Computed values

Q: What does PET-OMAD-S (machine-learned potential) give for B11 CuTi?
A: The bulk modulus is 133 GPa.